Computed values

At the r2SCAN+rVV10 with HSE06 band edges level, orthorhombic SnS(100) grown on orthorhombic BaTiO3(010) shows a valence offset (film less substrate) of 2.87 eV and a conduction offset (film less substrate) of 0.580 eV.
At the r2SCAN+rVV10 level, cubic Ag(110) grown on orthorhombic SrGd2O4(001) shows a shortest distance across of 2.22 Å and an interface dipole of 0.951 eV.
According to r2SCAN+rVV10 with HSE06 band edges, monoclinic GdTaO4(001) grown on cubic Cu3VSe4(110) (remark: 4f levels left out) has a valence offset (film less substrate) of -3.31 eV and a conduction offset (film less substrate) of 0.596 eV.
According to r2SCAN+rVV10 with HSE06 band edges, I4/mmm TiAl3(101) on Fd-3m ZnAl2S4(111) (remark: this method failed a lab check: a barrier's change between two metals on one substrate) has an electron barrier of 0.818 eV and a hole barrier of 2.59 eV.
At the r2SCAN+rVV10 level, tetragonal Ba2OTe(001) grown on trigonal SiO2(01-11) shows a shortest distance across of 2.49 Å.
At the r²SCAN level, SnLiSe2 (space group P-1, triclinic) shows a density of 4.20 g/cm³, an energy above competing phases of 100 meV/atom and a cohesive energy of 3.21 eV/atom.
At the r2SCAN+rVV10 with HSE06 band edges level, monolayer antimonene stacked on monolayer WSTe shows an electron barrier from the lower sheet into the upper of -0.361 eV.
At the r2SCAN+rVV10 level, Im-3m Na(110) on Pnma IrGe(101) shows a work of separation of 1.69 J/m², a shortest distance across of 2.83 Å and a contact potential of -2.14 eV.
At the r2SCAN+rVV10 with HSE06 band edges level, cubic YN(100) grown on hexagonal MoSe2(0001) shows a valence offset (film less substrate) of 0.776 eV and a conduction offset (film less substrate) of 0.439 eV.
According to r2SCAN+rVV10 with HSE06 band edges, ZrNCl on BiI3 (remark: this method failed a lab check: barrier for holes) has a hole barrier from the lower sheet into the upper of 0.603 eV.
At the r2SCAN with HSE06 band edges level, a Hf3Zn gate electrode on a-HfO2 (remark: a learned potential made the glass; doubtful) shows a hole barrier of 4.32 eV.
According to r2SCAN+rVV10, Fm-3m ZrB12(100) on R-3 SbI3(0001) has a shortest distance across of 2.47 Å and an interface dipole of -0.478 eV.
At the r2SCAN+rVV10 with HSE06 band edges level, tetragonal LaOF(101) grown on orthorhombic CaSO4(100) shows a valence offset (film less substrate) of 1.58 eV and a conduction offset (film less substrate) of -0.245 eV.
At the r2SCAN with HSE06 band edges level, ZrSi on ZnSe(110) (remark: this method failed a lab check: a barrier's change between two contacts on one III–V crystal; this method failed a lab check: a barrier's change between two nitrides or other such compounds on Si or Ge) shows an electron barrier of 0.541 eV and a hole barrier of 1.75 eV.
According to r2SCAN+rVV10, hexagonal Pm(0001) grown on tetragonal Ca4P2O(001) (remark: this method failed a lab check: work of separation) has a work of separation of 1.17 J/m².
According to r2SCAN+rVV10, monolayer ScOBr stacked on monolayer ZrSSe has a binding energy of 10.7 meV/Å², a spacing of 3.50 Å and an interface dipole of -0.0753 eV.
According to r2SCAN+rVV10, tetragonal HgCdTe2(112) [zincblende (110)] grown on cubic Si(110), lattice match 2 has a work of separation of 1.40 J/m², a shortest distance across of 2.42 Å and an interface dipole of -0.748 eV.
At the r2SCAN+rVV10 level, C2/m MgV2O6(001) on F-43m InP(110) shows a work of separation of 0.196 J/m², a shortest distance across of 1.67 Å and an interface dipole of 0.354 eV.
At the r2SCAN+rVV10 with HSE06 band edges level, orthorhombic W2C(010) on an orthorhombic Y3GaO6(110) substrate (remark: this method failed a lab check: a barrier's change between two metals on one substrate) shows an electron barrier of 1.37 eV and a hole barrier of 4.06 eV.
At the r²SCAN level, lanthanum in copper at 800 K shows a free energy of segregation to grain boundaries of -1.87 eV, a segregation energy at the deepest site of -2.42 eV and a volume added per dissolved atom of 22.4 Å³.
According to r2SCAN+rVV10 with HSE06 band edges, hexagonal CdSe(11-20) grown on orthorhombic MoO3(100) has a valence offset (film less substrate) of 2.73 eV and a conduction offset (film less substrate) of 0.979 eV.
According to r2SCAN+rVV10, Au(111) in contact with Sr2TiO4(001) (K2NiF4 structure) (remark: this method failed a lab check: a work of adhesion's change between two substrates) has a work of separation of 0.830 J/m², a work of adhesion (at most twice the metal's surface energy) of 0.835 J/m² and a contact angle of 109 degrees.
At the r2SCAN+rVV10 level, orthorhombic SrZrO3(101) grown on cubic Ge(100), lattice match 3 shows a work of separation of 1.09 J/m², a shortest distance across of 1.86 Å and an interface dipole of -1.01 eV.
At the r2SCAN+rVV10 with HSE06 band edges level, R-3m Sr3V2O8(0001) on P63/mmc MoSe2(0001) shows a valence offset (film less substrate) of -0.550 eV and a conduction offset (film less substrate) of 3.28 eV.
At the r2SCAN+rVV10 level, orthorhombic Ru2Si(010) grown on cubic Cu(100), lattice match 3 shows a work of separation of 3.61 J/m², a shortest distance across of 2.28 Å and a contact potential of 0.255 eV.
At the HSE06 + SOC level, the InAlN (In content 18.75%)/AlGaN (Al content 50%) interface on a (0001) GaN substrate shows an electron barrier from the first layer into the second of 0.278 eV and a theoretical second layer's gap of 4.12 eV.
At the r2SCAN+rVV10 level, cubic PbSe(110) grown on cubic ZnGa2O4(110), lattice match 2 shows a work of separation of 0.772 J/m², a shortest distance across of 2.35 Å and an interface dipole of -0.338 eV.
According to r2SCAN+rVV10 with HSE06 band edges, I4/mmm PbF4(001) on Fd-3m ZnGa2O4(100) has a valence offset (film less substrate) of -2.42 eV and a conduction offset (film less substrate) of -3.08 eV.
According to r2SCAN with HSE06 band edges, a MoTi gate electrode on a-Al2O3 (remark: a learned potential made the glass; doubtful) has a hole barrier of 4.56 eV.
According to r²SCAN, the monoclinic double perovskite strontium yttrium niobate(1 1 -3) surface has a surface energy of 1.20 J/m².
According to r2SCAN+rVV10 with HSE06 band edges, cubic Al(100) on a monoclinic SrGa4O7(110) substrate (remark: this method failed a lab check: a barrier's change between two metals on one substrate) has an electron barrier of 0.364 eV and a hole barrier of 4.01 eV.
At the r2SCAN+rVV10 level, cubic Au(100) grown on hexagonal CuAlO2(10-10) shows a shortest distance across of 2.65 Å and an interface dipole of 0.516 eV.